1L-WSSe (Se side down)/Al(110) / r2SCAN+rVV10 with HSE06 band edges (remark: this method failed a lab check: a barrier's change between two contacts, against spectra) / barrier height Φ<sub>Bn</sub> 0.621 eV / barrier height Φ<sub>Bp</sub> 1.31 eV
hexagonal TaB<sub>2</sub>(0001) contact to trigonal PtS<sub>2</sub>(0001) / r2SCAN+rVV10 with HSE06 band edges (remark: this method failed a lab check: a barrier's change between two metals on one substrate) / barrier height Φ<sub>Bn</sub> 0.701 eV / barrier height Φ<sub>Bp</sub> 0.498 eV
hexagonal YSi<sub>2</sub>(10-10) contact to cubic GaP(110) / r2SCAN+rVV10 with HSE06 band edges (remark: this method failed a lab check: a barrier's change between two metals on one substrate) / barrier height Φ<sub>Bn</sub> 1.14 eV / barrier height Φ<sub>Bp</sub> 1.08 eV
trigonal Ta<sub>2</sub>C(0001) contact to trigonal La<sub>2</sub>O<sub>3</sub>(0001) / r2SCAN+rVV10 with HSE06 band edges (remark: this method failed a lab check: a barrier's change between two metals on one substrate) / barrier height Φ<sub>Bn</sub> 0.734 eV / barrier height Φ<sub>Bp</sub> 4.54 eV